DFT results

Calculations on Zn3HfTi2N6 [P3m1] with PBEsol yield a volume per atom of 10.9 Å³/atom.